First-principles data

1. Nb₂HfSi₂ (space group P4/mbm), (1 0 0) facet, 13.6 Å thick film: r²SCAN D(E) averaged from about 0.2 eV below to about 0.2 eV above E_F 0.571 states/eV per atom
2. InTi₄MgN₂ (space group P6̄m2): r²SCAN D(E) averaged from about 0.2 eV below to about 0.2 eV above E_F 0.555 states/eV per atom
3. Zr2AlSi2 (space group Immm): r²SCAN+SOC D(E) averaged from about 0.2 eV below to about 0.2 eV above E_F 0.414 states/eV per atom
4. Ni₅Fe₄Mn (space group P4/m): BLYP D(E) averaged from about 0.2 eV below to about 0.2 eV above E_F 0.765 states/eV per atom, spin polarization around the Fermi energy -50.14 %, maximum spin magnetic moment on a single atom 3.232 μ_B
5. Au7In6Sb2 (space group P-3m1), (0001) surface, 18.7 Å film: r²SCAN+SOC (remark: doubtful) D(E) averaged from about 0.2 eV below to about 0.2 eV above E_F 0.384 states/eV per atom
6. SnAg₅Sc₆ (space group Immm), (0 0 1) facet, 14.4 Å thick film: r²SCAN+D3(BJ) D(E) averaged from about 0.2 eV below to about 0.2 eV above E_F 0.836 states/eV per atom
7. CaCu2Al (space group R3m), (11-20) surface, 4.2 Å film: HSE D(E) averaged from about 0.2 eV below to about 0.2 eV above E_F 0.681 states/eV per atom
8. CuZr₆As₂, (101̄0)-oriented film, with a thickness of about 13 Å, orientation given in the ordered crystal's own axes: optPBE-vdW D(E) averaged from about 0.2 eV below to about 0.2 eV above E_F 1.029 states/eV per atom
9. InNi₃ (space group I4/mmm): OFR2 (remark: doubtful: the average over energy may be far from the value at the Fermi level itself, and can even change the other way) D(E) averaged from about 0.2 eV below to about 0.2 eV above E_F 1.425 states/eV per atom
10. CoCu4Al5 (space group C2/m), (010) surface, 8.0 Å film: LDA (remark: doubtful) D(E) averaged from about 0.2 eV below to about 0.2 eV above E_F 0.468 states/eV per atom
11. Co₂Fe₃Mn (space group Cmmm), (1 0 0) facet, 7.9 Å thick film: HSEsol D(E) averaged from about 0.2 eV below to about 0.2 eV above E_F 0.217 states/eV per atom, spin polarization around the Fermi energy 27.52 %, maximum spin magnetic moment on a single atom 4.150 μ_B
12. AlAgAu₂ (space group P4/mmm), (1 1 0) facet, 8.7 Å thick film: r²SCAN (remark: doubtful) D(E) averaged from about 0.2 eV below to about 0.2 eV above E_F 0.322 states/eV per atom
13. AlIn₄N₃P₂ (space group R3m): r²SCAN+rVV10 D(E) averaged from about 0.2 eV below to about 0.2 eV above E_F 0.063 states/eV per atom
14. Rh5Zn4Si (space group P4/mmm): r²SCAN+D3(BJ) D(E) averaged from about 0.2 eV below to about 0.2 eV above E_F 0.346 states/eV per atom
15. PtRhMo (space group I4mm): r²SCAN D(E) averaged from about 0.2 eV below to about 0.2 eV above E_F 0.765 states/eV per atom, avg. Fermi velocity v_F 5.115 10⁵ m/s
16. V4CrIr5 (space group P4/mmm): r²SCAN+rVV10 D(E) averaged from about 0.2 eV below to about 0.2 eV above E_F 0.999 states/eV per atom